Simulation summary

| Crystal | Space group | Theory | Modulus of rigidity (G) [GPa] | Young's modulus (Y) [GPa] | expt. |
|---|---|---|---|---|---|
| HfVBr6 | R3 | r2SCAN+U | 7 | 17 | - |
| FeOCl-type titanium nitride bromide | - | r2SCAN+D4 | 32 | 78 | - |
| OsMoNb₂ | Fm3̄m | r²SCAN | 122 | 317 | - |
| AlB | R3m | r²SCAN | 82 | 206 | - |
| Sb₃AsTe₆ | R3m | r2SCAN+D4 | 19 | 48 | - |
| CaGd2Te4 | P2/m | r2SCAN+rVV10 | 24 | 58 | - |
| HfTiN | Pmn21 | r²SCAN | 115 | 290 | - |
| 27R-carborundum | R3m | r²SCAN | 202 | 468 | SiC (alpha, P63mc): shear modulus = 178 GPa (ceramic, 298 K, sintered, >98 wt% SiC, bulk density 3.14-3.18 g/cm3); SiC (phase not stated): Young's modulus = 470 GPa (whisker) |